| crystal | space group | functional | potential-well depth of the polar phase (upper limit) [meV atom⁻¹] | E_nonpolar − E_polar [meV atom⁻¹] |
|---|---|---|---|---|
| orthorhombic Ba2BiSbS5 | No. 36 | r2SCAN+rVV10 | 36.4 | 36.4 |
| orthorhombic SiTe | No. 36 | r2SCAN+rVV10 | 10.5 | 10.5 |
| monoclinic Cu2SnS2 | No. 6 | r²SCAN | 48.0 | 48.0 |
| orthorhombic BaCaCdSb2 | No. 36 | r2SCAN+rVV10 | 46.3 | 46.3 |
| monoclinic CaSn3S4 | No. 6 | r2SCAN+rVV10 | 22.9 | 22.9 |